Within r²SCAN on r²SCAN+rVV10 geometries, a surface Zn atom (bonded to 3 O, and to S of the adsorbate; 0.1 Å above the adsorbate-free surface's top heavy atom; Zn-O 1.96 to 2.09 Å, Zn-adsorbate S 2.34 Å) beside reacted H2S (split into SH (on Zn) and H (on O)) on bare wurtzite ZnO(10-10) (coverage 0.75 per nm²) (remark: other products may be lower) is found to have a ground-state q_Bader(Zn) of 1.20 e and a final-state Bader charge of Zn, including the core-hole charge of 1.74 e.